1. dissociation of adsorbed CCHCH₂CO into adsorbed CCHCHCO and H on Ru(0001): harmonic transition-state theory on RPBE//rev-vdW-DF2 log10 of the forward rate constant in s⁻¹ (200 °C) 9.8, log10 of the forward rate constant in s⁻¹ (300 °C) 10.3, log10 of the forward rate constant in s⁻¹ (400 °C) 10.7, log10 of the backward rate constant in s⁻¹ (300 °C, per site at unit coverages) 6.7
2. a-SiO₂ (4.1 OH/nm²), (cyclopentadienyl)indium adsorbed, supercell area of 1.45 nm²: transition-state theory on HSE06-D3(BJ)//r2SCAN+rVV10 (remark: not checked against measurements; one patch of a glass that a learned potential made; the reference surface relaxed to a lower form; the slab has a lower form) Arrhenius activation energy of molecular desorption (250 °C) 0.82 eV, log10 of the rate constant of molecular desorption in s⁻¹ (150 °C) 6.1, log10 of the rate constant of molecular desorption in s⁻¹ (250 °C) 8.0, log10 of the rate constant of molecular desorption in s⁻¹ (350 °C) 9.3, log10 of the rate constant of molecular desorption in s⁻¹ (450 °C) 10.1
3. amorphous InGaZnO₄ (a-InGaZnO₄), Zn atom (bonded to 5 O; 2.23 Å from the defect) at interstitial H (charge +1; as a hydroxyl; nearest metals Zn at 2.2 Å, Ga at 2.4 Å, In at 2.7 Å, Ga at 2.8 Å and In at 2.9 Å): HSE06 on r2SCAN geometries (remark: such values missed their lab check; a learned potential made the glass) quadrupole coupling C_Q of ⁶⁷Zn -18.8 MHz